DFT results

Q: What does r²SCAN give for C1 Os3 Th1 (space group Pm-3m)?
A: The net magnetization is 0.00 μB/atom.

Task: estimate the r2SCAN+rVV10 result for Mg1 O4 Te1 (space group P2/c).
Answer: formation enthalpy -1.84 eV per atom

Task: estimate the r2SCAN, for the best-conducting or the mean polarisation result for Nb1 S6 Ti1 (space group Pm).
Answer: lowest plasmon energy (best-conducting or mean polarization) 8.25 eV

Q: What does r²SCAN give for CsBiO2 (space group C2/c)?
A: The ρ_calc is 6.32 g/cm^3, the decomposition energy ΔE_d (compound minus competing phases) is -16 meV per atom and the atomization energy per atom is 3.62 eV per atom.

Task: estimate the r2SCAN+rVV10 result for SrTlAs (space group Pnma).
Answer: frequency of the lowest-lying optical mode 32 cm-1 and highest zone-centre vibrational frequency including the LO shift 178 cm-1

Task: estimate the r2SCAN+rVV10 result for ThNI (space group P4/nmm).
Answer: electron effective mass for density of states calculations 1.06 m₀, m*_e along the lightest axis 0.56 m₀, effective electron mass m_n* in the direction of largest mass 6.13 m₀, CB to CB+1 separation ΔE at the CBM k-point 0.64 eV, DOS effective mass m_d* for holes 5.02 m₀ and m_h* along the lightest direction 0.89 m₀

Q: What does r²SCAN give for 1T'-TaTe2?
A: The Fermi velocity (RMS average) is 4.06 10⁵ m/s and the largest minus smallest plasma energy calculated with r2SCAN is 2.08 eV.

Task: estimate the isotropic Eliashberg theory in PBEsol result for L10 PtHg.
Answer: superconducting T_c within the isotropic approximation to Eliashberg theory 0.0 K

Q: What does a learned potential, Reuss's bound at 300 K, on a structure that the potential relaxed and DFT didn't give for Mn1 Na2 O6 Te1 (space group R3)?
A: The MLFF Reuss bound on the bulk modulus at T = 300 K is 77.8 GPa.

Q: What does PBEsol give for Sc1 Tc2 Ti1 (space group Fm-3m)?
A: The ρ_calc is 7.83 g/cm^3 and the density of states at the Fermi energy is 0.99 per eV per atom.

Task: estimate the r2SCAN, of the electrons alone, at long wavelengths result for Ca1 Li1 N2 Sc1 (space group P3m1).
Answer: n_max − n_min 0.120 and index of refraction (n) 2.352

Q: What does r²SCAN give for Pb3AsSe2 (space group P-3m1)?
A: The ρ_calc is 8.35 g/cm^3, the decomposition energy ΔE_d (compound minus competing phases) is 86 meV per atom, the atomization energy per atom is 3.13 eV per atom and the density of states at the Fermi energy is 0.56 per eV per atom.

Q: What does r²SCAN give for A15 Zr3Au (space group Pm-3n)?
A: The current spin polarization P (majority minus minority) is 0.0 %, the minimum plasma energy ħω_p over all directions is 3.65 eV, the ħω_p (largest principal component) is 3.65 eV, the ρλ figure of merit is 14.2 10⁻¹⁶ Ω m², the ρλ figure of merit along the optimum axis is 14.2 10⁻¹⁶ Ω m² and the (ρλ)_max (worst axis) is 14.2 10⁻¹⁶ Ω m².

Q: What does LDA give for Ti3Sb (space group Pm-3n)?
A: The formation enthalpy is -0.45 eV per atom.

Task: estimate the a calculation of effective masses (r2SCAN on HSE06+D3's structure, without spin-orbit coupling) result for α-ZrNCl (space group Pmmn) (remark: or more).
Answer: effective electron mass m_n* in the direction of largest mass 50 m₀

Q: What does HSE06 give for KBeAs (space group Pnma)?
A: The formation enthalpy is -0.49 eV per atom.

Q: What does r²SCAN give for Na2 O7 S2 (space group P-1)?
A: The net magnetization is 0.00 μB/atom.

In experiments on AgCl (Fm-3m), the electronic permittivity is 3.97 (low temperature).
Q: What does r²SCAN give for rock-salt AgCl (space group Fm-3m)?
A: The high-frequency dielectric constant is 4.52, the frequency of the lowest-lying optical mode is 115 cm-1, the highest zone-centre vibrational frequency including the LO shift is 179 cm-1 and the ν(Ag) for oscillation in unison with its own images is 70 cm-1.

Q: What does at 0 K, r2SCAN+rVV10 give for Ag1 Br3 Ca1 (space group R3c)?
A: The largest component of the clamped Pockels tensor is 1.92 pm/V, the highest clamped EO figure of merit n³r is 13.5 pm/V and the n³r^S/ε in the optimum orientation (ε ∥ applied field) is 1.61 pm/V.

Task: estimate the r²SCAN result for In3 Li3 O12 W2 (space group R3) (remark: without LO-TO splitting).
Answer: ω_max(Γ) 881 cm-1

Q: What does r2SCAN, from the optical spectrum give for LiMg2Sb (space group Fm-3m)?
A: The plasma frequency of the conduction electrons is 6.21 eV.

Q: What does r2SCAN+rVV10 give for CrSI (space group Pmmn)?
A: The hole effective mass in the heaviest direction is 3.49 m₀, the splitting between the top two valence bands at the VBM is 0.34 eV, the minimum energy separation to the next conduction band for states near the CBM is 0.00 eV and the smallest energy separation to the next band among states near the valence band maximum is 0.03 eV.

Task: estimate the r²SCAN result for Hf1 Li6 N6 Ti2 (space group P-3).
Answer: ρ_calc 4.78 g/cm^3, decomposition energy ΔE_d (compound minus competing phases) 23 meV per atom and atomization energy per atom 4.86 eV per atom

Q: What does r2SCAN+rVV10 give for Li1 Se2 Y1 (space group R-3m) (remark: without LO-TO splitting)?
A: The ω_max(Γ) is 275 cm-1.

Q: What does DD-r2SCANH with spin-orbit coupling give for RbTlC4O4 (space group Cm)?
A: The computed electronic band gap is 4.65 eV.

Q: What does PBEsol give for LiPdBe (space group P4/nmm)?
A: The average volume per atom is 12.7 Å^3/atom.

Task: estimate the r²SCAN result for LaOBr (space group P4/nmm) (remark: without LO-TO splitting).
Answer: ω_max(Γ) 454 cm-1

Q: What does r2SCAN, of the electrons alone, at long wavelengths give for Br1 O2 Ta1 (space group Cmcm)?
A: The n_max − n_min is 0.296 and the index of refraction (n) is 2.240.

Q: What does r²SCAN give for Na3BN2 (space group I4/mmm)?
A: The high-frequency dielectric constant is 3.03, the min. optical phonon freq. (Γ point) is 75 cm-1, the highest zone-centre vibrational frequency including the LO shift is 1785 cm-1 and the mean polar phonon frequency is 89 cm-1.

Task: estimate the r²SCAN result for KSnGeH (space group P3m1).
Answer: average volume per atom 25.2 Å^3/atom

Q: What does HSE06, on the structure from r2SCAN, of the electrons alone give for C1 F1 N2 Sc1 (space group Pmmm)?
A: The index of refraction calculated with HSE06 is 1.828 and the HSE06 birefringence is 0.677.

Q: What does r²SCAN give for Sr3InAs3 (space group Cm)?
A: The formation enthalpy is -1.14 eV per atom.